DFT results

- HgRbSb in P6$_3$/mmc: r2SCAN+rVV10 relative energy of the half-Heusler form 268 meV per atom